Within DFT-r2SCAN, Zr3Ni (Cmcm) is found to have an elastic stiffness C44 of 37.9 GPa, an elastic stiffness C55 of 39.5 GPa and an elastic stiffness C66 of 30.2 GPa.
Within DFT-r2SCAN, Zr3Fe4As4 (Pm) is found to have an elastic stiffness C46 of -3.1 GPa.